Simulation summary

an extra K atom in phosphosilicate glass with one P to eight Si, charge +1, mean over cells
functional: r2SCAN
remark: the glass is a bond-switching model
Q_Bader(K) at the saddle point of the migration path: 0.89 e
total magnetization at the diffusion saddle point: 0 Bohr magnetons
minimum K–neighbour separation at the saddle point of the migration path: 2.53 Å
strain energy of the amorphous host at the migration saddle point: 0.54 eV

Ru(0001)-(1×1)-H with H in all fcc hollows, surface Ru atom (bonded to 2 H and 9 Ru; level with the adsorbate-free surface's top heavy atom; one of 2 alike) beside reacted NH2 (turned into NH3 (with H from the slab, on Ru)), coverage = 0.99/nm2
functional: r²SCAN ΔSCF on r²SCAN+rVV10 geometries
remark: other products may be lower
E_B(Ru 3d5/2) (E_F = 0, calibrated to one experimental line): 279.71 eV
binding energy offset of the ruthenium 3d5/2 photoemission peak from the substrate's own peak: -0.28 eV
initial-state part of BE(Ru 3d5/2) − BE(substrate Ru 3d5/2): -0.23 eV
screening component of the substrate-referenced ruthenium 3d5/2 binding-energy shift: -0.05 eV

cubic In2O3, substitutional fluorine on the oxygen site, net charge +1 e
functional: r2SCAN
on-site spring constant k_min of fluorine in the most compliant direction: 3.5 eV/Å²
intermediate principal value of the onsite force-constant tensor Φ_ii of the fluorine atom: 4.6 eV/Å²
maximum principal value of the onsite force-constant tensor Φ_ii of the fluorine atom: 9.3 eV/Å²

gaseous [(AlMe2(OiPr))2]⁺, doublet, cation of: isopropoxodimethylaluminium dimer
functional: ωB97X-D3(BJ)
ZPE: 9.337 eV